Computed values

With r2SCAN+rVV10, we obtain for ZnCaBa (Cmcm, No. 63) a compression modulus of 17 GPa. With r2SCAN, we obtain for Pd3Be (Cmcm) a compression modulus of 176 GPa. With r2SCAN, we obtain for Pd5Si2 (C2/c, No. 15) a compression modulus of 166 GPa. Calculations on TiSe2O5 (C2/c) with r2SCAN+U+rVV10 yield a compression modulus of 45 GPa. Calculations on CaSiN2 (Pna2_1, No. 33) with r2SCAN yield a compression modulus of 143 GPa. With r2SCAN+U, we obtain for Mn3Co2O8 (Pmn2_1, No. 31) a compression modulus of 165 GPa. Calculations on RhNiCoV (Pmmm, No. 47) with r2SCAN yield a compression modulus of 216 GPa. With r2SCAN, we obtain for RbOH (Cmc2_1, No. 36) a compression modulus of 26 GPa.